Simulation summary

With rev-vdW-DF2//r²SCAN+rVV10, we obtain for the reaction Hf(MeCp)2Me(OMe) → Hf(MeCp)2(OMe)* + Me* (Hf(MeCp)2Me(OMe) = methoxo(methyl)bis(methylcyclopentadienyl)hafnium) at a full inhibitor layer of trimethoxy(propyl)silane (bound by Si(nPr)(OMe)3 → SiC5H13O2* + CH2O* + ½ H2; 2.0 per nm²), less one molecule per cell, on clean W(110) (A = 1.48 nm² per cell) (remark: not checked against measurements; from a constrained structure, not a true saddle; the reference layer relaxed to a lower form) an energy of the transition state with respect to the separated reactants of -0.98 eV, a transition-state energy relative to the adsorbed state of 0.57 eV and a transition-state energy difference between the inhibited and uninhibited surfaces (inhibited − uninhibited, each at its best site) of 1.56 eV.
Calculations on the reaction Si-CH3 + HCl → Si-Cl + CH4 of one molecule with one Si-CH3 bond in organosilicate glass (SiCOH) with one methyl group to three Si (modelled as Si30C10O55H30) (at one 1.84 Å bond picked for a low transition state, with the attacked Si bonded to 3 O and 1 C, and the leaving C to 3 H and 1 Si at angles of 111°, 111° and 111° to the bond) with r²SCAN on r²SCAN+rVV10 geometries (remark: barely checked against measurements; the glass is a bond-switching model; probably about 0.2 eV too low, to judge by coupled cluster on molecules) yield a relative TS energy ΔE<sub>TS</sub> (w.r.t. the gas-phase reactant and guest-free glass) of 1.70 eV and a barrier height from the molecule's lowest-energy configuration adjacent to the bond of 1.94 eV.
Calculations on the reaction [C5H9O2]* + MoCl5 → Cl* + [C5H9O2]MoCl4 at a full inhibitor layer of pivalic acid (bound by tBuCOOH + OH* → C5H9O2* + H2O; 2.8 per nm²), less one molecule per cell, on amorphous SiO2 with 4.1 OH per nm² (1.45 nm² cell) with HSE06-D3(BJ)//r²SCAN+rVV10 (remark: not checked against measurements; a higher saddle may lie on the way; an unconfirmed saddle; one patch of a glass that a learned potential made; the slab has a lower form) yield an energy of the transition state with respect to the separated reactants of 1.28 eV and a transition-state energy relative to the adsorbed state of 2.40 eV.
Calculations on the reaction Hf(NMe2)4 → Hf(NMe2)3* + NMe2* (Hf(NMe2)4 = tetrakis(dimethylamido)hafnium) at a full inhibitor layer of 3-hexyne (bound by hexyne → C6H9* + ½ H2; 3.2 per nm²) on clean Ru(0001) (A = 1.57 nm² per cell) with r²SCAN+rVV10 (remark: not checked against measurements; from a constrained structure, not a true saddle) yield an energy of the transition state with respect to the separated reactants of 2.53 eV, a transition-state energy relative to the adsorbed state of 3.41 eV and a transition-state energy difference between the inhibited and uninhibited surfaces (inhibited − uninhibited, each at its best site) of 5.72 eV.
Calculations on the reaction HfCl4 → HfCl4* (between the inhibitors) at a full inhibitor layer of butanal (bound by butanal → C4H7O* + ½ H2; 5.6 per nm²), less one molecule per cell, on TiN (100), bare (A = 1.78 nm² per cell) with optB88-vdW//r²SCAN+rVV10 (remark: not checked against measurements; the top may be a constrained point on the way into the layer) yield an energy of the transition state with respect to the separated reactants of -0.39 eV and a transition-state energy relative to the adsorbed state of 0.10 eV.
With ωB97M-V//r²SCAN+rVV10, we obtain for the reaction [C5H7O2]* + HfCp(OMe)3 → OMe* + [C5H7O2]Hf(C5H5)(OMe)2 (HfCp(OMe)3 = (cyclopentadienyl)trimethoxohafnium) at a full inhibitor layer of acetylacetone (enol) (bound by Hacac + NH2* → C5H7O2* + NH3; 3.4 per nm²), less one molecule per cell, on amorphous Si3N4 with 4.3 NH2 and 4.3 NH per nm² (1.16 nm² cell) (remark: not checked against measurements; an unconfirmed saddle; its edge-sharing tetrahedra may be unusually reactive; one patch of a glass that a learned potential made; the slab has a lower form) an energy of the transition state with respect to the separated reactants of 1.77 eV and a transition-state energy relative to the adsorbed state of 2.61 eV.
With optB88-vdW//r²SCAN+rVV10, we obtain for the reaction O-H* + HfI4 → O-HfI3* + HI at a full inhibitor layer of (dimethylamino)trimethylsilane (bound by SiMe3(NMe2) + H* → SiC3H9* + C2H7N; 2.5 per nm²), less one molecule per cell, on amorphous HfO<sub>2</sub> surface with an OH density of 6.7 nm⁻² (A = 1.19 nm² per cell) (remark: not checked against measurements; a higher saddle may lie on the way; a lower path may exist; one patch of a glass that a learned potential made; the top may be a constrained point on the way into the layer) an energy of the transition state with respect to the separated reactants of -0.68 eV and a transition-state energy difference between the inhibited and uninhibited surfaces (inhibited − uninhibited, each at its best site) of 1.30 eV.
With optB88-vdW//r²SCAN+rVV10, we obtain for the reaction O-H* + MoOCl4 → O-MoOCl3* + HCl at a full inhibitor layer of (dimethylamino)trimethylsilane (bound by SiMe3(NMe2) + H* → SiC3H9* + C2H7N; 2.7 per nm²), less one molecule per cell, on amorphous Al<sub>2</sub>O<sub>3</sub> surface with an OH density of 7.2 nm⁻² (A = 1.11 nm² per cell) (remark: not checked against measurements; one patch of a glass that a learned potential made; the slab has a lower form) an energy of the transition state with respect to the separated reactants of -0.83 eV, a transition-state energy relative to the adsorbed state of 0.19 eV, a transition-state energy difference between the inhibited and uninhibited surfaces (inhibited − uninhibited, each at its best site) of 0.37 eV, a final-state energy with products adsorbed, relative to reactants at infinite separation of -1.58 eV and a net reaction energy with reactants and products at infinite separation of -1.32 eV.
Calculations on the reaction [C4H11O3P]* + Ru(tmm)(CO)3 → [C4H11O3P]Ru(tmm)(CO)2* + CO (Ru(tmm)(CO)3 = tricarbonyl(trimethylenemethane)ruthenium) at a full inhibitor layer of butylphosphonic acid (bound by BuPO3H2 + OH* → PC4H10O3* + H2O; 4.5 per nm²), less one molecule per cell, on hydroxylated m-ZrO<sub>2</sub>(-111) with 4.5 bridging OH/nm² (A = 1.33 nm² per cell) with optB88-vdW//r²SCAN+rVV10 (remark: not checked against measurements; from a constrained structure, not a true saddle; the reference layer relaxed to a lower form) yield an energy of the transition state with respect to the separated reactants of 1.56 eV and a transition-state energy relative to the adsorbed state of 2.33 eV.
Calculations on the reaction Ru(EtCp)2 → C14H17Ru* + H* (by C-H scission; Ru(EtCp)2 = bis(ethylcyclopentadienyl)ruthenium) at a full inhibitor layer of pivalic acid (bound by tBuCOOH → C5H9O2* + ½ H2; 3.4 per nm²) on clean Cu(111) (A = 1.48 nm² per cell) with r²SCAN+rVV10 (remark: not checked against measurements; an unconfirmed saddle; the inhibitors move aside, over an unknown barrier) yield an energy of the transition state with respect to the separated reactants of 1.51 eV, a transition-state energy relative to the adsorbed state of 2.07 eV and a transition-state energy difference between the inhibited and uninhibited surfaces (inhibited − uninhibited, each at its best site) of 1.55 eV.
Calculations on the reaction [C4H9S]* + MoO2Cl2 → Cl* + [C4H9S]MoO2Cl at a full inhibitor layer of butanethiol (bound by BuSH + OH* → C4H9S* + H2O; 4.1 per nm²), less one molecule per cell, on amorphous WO<sub>3</sub> slab with a surface OH density of 4.1 per nm², modeling the native oxide on tungsten (A = 1.46 nm² per cell) with HSE06-D3(BJ)//r²SCAN+rVV10 (remark: not checked against measurements; from a constrained structure, not a true saddle; one patch of a glass that a learned potential made) yield an energy of the transition state with respect to the separated reactants of -0.21 eV and a transition-state energy relative to the adsorbed state of 0.83 eV.
Calculations on the reaction Mo(cht)(CO)3 → Mo(cht)(CO)2* + CO* (Mo(cht)(CO)3 = tricarbonyl(cycloheptatriene)molybdenum) at a full inhibitor layer of aniline (bound by aniline → C6H6N* + ½ H2; 2.6 per nm²), less one molecule per cell, on clean Mo(110) (A = 1.54 nm² per cell) with r²SCAN+rVV10 (remark: not checked against measurements; a spectator ligand has slipped on or left its metal; an unconfirmed saddle) yield an energy of the transition state with respect to the separated reactants of -4.16 eV, a transition-state energy relative to the adsorbed state of 1.18 eV and a transition-state energy difference between the inhibited and uninhibited surfaces (inhibited − uninhibited, each at its best site) of 1.44 eV.